Task: estimate the transition-state theory on HSE06-D3(BJ)//r2SCAN+rVV10 result for the reaction O-H* + Ru(EtCp)2 → O-Ru(EtCp)* + EtCpH (Ru(EtCp)2 = bis(ethylcyclopentadienyl)ruthenium) at a full inhibitor layer of butylphosphonic acid (bound by BuPO3H2 + OH* → PC4H10O3* + H2O; 3.4 per nm²) on amorphous TiO2 with 4.1 OH per nm² (1.46 nm² cell, gas at 10 Pa) (remark: not checked against measurements; from a constrained structure, not a true saddle; its electronic state is in doubt; one patch of a glass that a learned potential made; with estimated vibrations).
Answer: log10 of the rate constant of the reaction from the adsorbed state in s⁻¹ (250 °C) -71.9

Q: What does transition-state theory on HSE06-D3(BJ)//r2SCAN+rVV10 give for the reaction O-[C4H12NSi]* + Ru(EtCp)(NC4H4) → O-Ru(NC4H4)* + [C4H12NSi]EtCp (Ru(EtCp)(NC4H4) = (ethylcyclopentadienyl)(pyrrolyl)ruthenium) at a full inhibitor layer of bis(dimethylamino)dimethylsilane (bound by SiMe2(NMe2)2 + H* → SiC4H12N* + C2H7N; 2.1 per nm²) on amorphous SiO2 with 4.1 OH per nm² (1.45 nm² cell, gas at 10 Pa) (remark: not checked against measurements; a higher saddle may lie on the way; from a constrained structure, not a true saddle; one patch of a glass that a learned potential made; the slab has a lower form; with estimated vibrations)?
A: The log10 of the rate constant of the reaction from the adsorbed state in s⁻¹ (250 °C) is -25.7.

Q: What does transition-state theory on rev-vdW-DF2//r2SCAN+rVV10 give for the reaction O-H* + HfCp2Me2 → O-Hf(C5H5)Me2* + CpH (HfCp2Me2 = bis(cyclopentadienyl)dimethylhafnium) at a full inhibitor layer of aniline (bound by aniline + OH* → C6H6N* + H2O; 4.2 per nm²) on amorphous HfO2 surface bearing 6.7 OH groups per nm² (surface cell area 1.19 nm², p = 10 Pa) (remark: not checked against measurements; from a constrained structure, not a true saddle; one patch of a glass that a learned potential made; with estimated vibrations)?
A: The log10 of the rate constant of the reaction from the adsorbed state in s⁻¹ (250 °C) is -47.3.

Q: What does transition-state theory on rev-vdW-DF2//r2SCAN+rVV10 give for the reaction AlMe3 → AlMe2* + Me* (AlMe3 = trimethylaluminium) at a full inhibitor layer of (dimethylamino)trimethylsilane (bound by SiMe3(NMe2) → SiC5H14N* + ½ H2; 2.0 per nm²), less one molecule per cell, on clean W(110) surface (surface cell area 1.48 nm², p = 10 Pa) (remark: not checked against measurements; with estimated vibrations)?
A: The log10 of the rate constant of the reaction from the adsorbed state in s⁻¹ (250 °C) is 11.9.

Q: What does transition-state theory on ωB97M-V//r2SCAN+rVV10 give for the reaction O-H* + MoOCl4 → O-MoCl4(OH)* on OH-terminated a-WO3 (4.1 OH/nm²) as a model for tungsten native oxide (surface cell area 1.46 nm², p = 10 Pa) (remark: r2SCAN+rVV10 missed its lab check on sticking probabilities; one patch of a glass that a learned potential made; other bonds change too; the saddle may be that of another motion; with estimated vibrations)?
A: The log10 of the rate constant of the reaction from the adsorbed state in s⁻¹ (250 °C) is 0.3.

Task: estimate the transition-state theory on ωB97M-V//r2SCAN+rVV10 result for the reaction [C5HF6O2]* + Ru(tmm)(CO)3 → [C5HF6O2]Ru(tmm)(CO)2* + CO (Ru(tmm)(CO)3 = tricarbonyl(trimethylenemethane)ruthenium) at a full inhibitor layer of hexafluoroacetylacetone (enol) (bound by Hhfac + NH2* → C5HO2F6* + NH3; 1.7 per nm²), less one molecule per cell, on a-Si3N4 slab terminated by NH2 (4.3 nm⁻²) and NH (4.3 nm⁻²) (surface cell area 1.16 nm², p = 10 Pa) (remark: not checked against measurements; its edge-sharing tetrahedra may be unusually reactive; one patch of a glass that a learned potential made; the slab has a lower form; with estimated vibrations).
Answer: log10 of the rate constant of the reaction from the adsorbed state in s⁻¹ (250 °C) -4.6

Task: estimate the transition-state theory on rev-vdW-DF2//r2SCAN+rVV10 result for the reaction RuO4 → RuO3* + O* at a full inhibitor layer of benzotriazole (bound by benzotriazole → C6H4N3* + ½ H2; 4.7 per nm²), less one molecule per cell, on clean Cu(111) surface (surface cell area 1.48 nm², p = 10 Pa) (remark: not checked against measurements; from a constrained structure, not a true saddle; its electronic state is in doubt; the adsorbed precursor is ionized, so this holds only at about one per cell; the inhibitors move aside, over an unknown barrier; the rate leaves out the wait in a deeper state, so may be far too fast; the top may be a constrained point on the way into the layer; with estimated vibrations).
Answer: log10 of the rate constant of the reaction from the adsorbed state in s⁻¹ (250 °C) 8.9

Q: What does transition-state theory on optB88-vdW//r2SCAN+rVV10 give for the reaction WCl5 → WCl4* + Cl* (with one of the surface's O pulled off it and onto the W, so that the unit has no bond to the surface) on Cu2O(100) with 5.6 bridging OH per nm² (a model of copper's native oxide) (1.43 nm² cell, gas at 10 Pa) (remark: r2SCAN+rVV10 missed its lab check on sticking probabilities; a lower path may exist; a lower, reacted state exists; an electron probably moves on adsorption; includes a rearrangement of the surface)?
A: The log10 of the rate constant of the reaction from the adsorbed state in s⁻¹ (250 °C) is 10.4.

Q: What does transition-state theory on rev-vdW-DF2//r2SCAN+rVV10 give for the reaction MoOF4 → MoF4* + O* at a full inhibitor layer of acetylacetone (enol) (bound by Hacac → C5H7O2* + ½ H2; 3.3 per nm²) on clean Mo(110) surface (surface cell area 1.54 nm², p = 10 Pa) (remark: not checked against measurements; each molecule is taken to wait as the bound ion; from a constrained structure, not a true saddle; the adsorbed precursor is ionized, so this holds only at about one per cell; with estimated vibrations)?
A: The log10 of the rate constant of the reaction from the adsorbed state in s⁻¹ (400 °C) is 0.2.

Q: What does transition-state theory on rev-vdW-DF2//r2SCAN+rVV10 give for the reaction [C6H5N]H* + MoO2Cl2 → [C6H5N]MoO2Cl* + HCl at a full inhibitor layer of aniline (bound by aniline + OH* → C6H6N* + H2O; 2.7 per nm²), less one molecule per cell, on amorphous MoO3 with 4.1 OH per nm² (a model of molybdenum's native oxide) (1.46 nm² cell, gas at 10 Pa) (remark: not checked against measurements; a structure isn't fully relaxed; from a constrained structure, not a true saddle; one patch of a glass that a learned potential made; with estimated vibrations)?
A: The log10 of the rate constant of the reaction from the adsorbed state in s⁻¹ (400 °C) is 1.5.

Task: estimate the transition-state theory on rev-vdW-DF2//r2SCAN+rVV10 result for the reaction [C4H9S]* + RuCp2 → C5H5* + [C4H9S]Ru(C5H5) (RuCp2 = bis(cyclopentadienyl)ruthenium) at a full inhibitor layer of butanethiol (bound by BuSH → C4H9S* + ½ H2; 5.6 per nm²) on bare TiN(100) (1.78 nm² cell, gas at 10 Pa) (remark: not checked against measurements; from a constrained structure, not a true saddle; the reference layer relaxed to a lower form; with estimated vibrations).
Answer: log10 of the rate constant of the reaction from the adsorbed state in s⁻¹ (250 °C) -55.5

Q: What does transition-state theory on HSE06-D3(BJ)//r2SCAN+rVV10 give for the reaction Ru(tmm)(CO)3 → Ru(tmm)(CO)2* + CO (Ru(tmm)(CO)3 = tricarbonyl(trimethylenemethane)ruthenium) on wurtzite CoO(0001) with 5.7 bridging OH per nm² (a model of native cobalt oxide) (surface cell area 1.40 nm², p = 10 Pa) (remark: r2SCAN+rVV10 missed its lab check on sticking probabilities; a lower path may exist)?
A: The log10 of the rate constant of the reaction from the adsorbed state in s⁻¹ (250 °C) is -5.0.